Calculated properties

At the DFT (r2SCAN) level, Nb₂Ta₅ (space group R3̄m) shows a density of 14.32 g/cm³, a mean distance to the nearest neighbour of 2.843 Å, a lattice constant a of 4.674 Å, a lattice constant c of 20.05 Å and a mean distance from the Ta site to its 8 nearest neighbours of 2.864 Å.
At the DFT (r2SCAN) level, ZrPd₂CoSi₄ (space group Pm) shows a density of 6.616 g/cm³, a mean distance to the nearest neighbour of 2.359 Å, a lattice constant a of 5.706 Å, a lattice constant b of 3.671 Å, a lattice constant c of 5.817 Å and a β of the conventional cell of 101.7 °.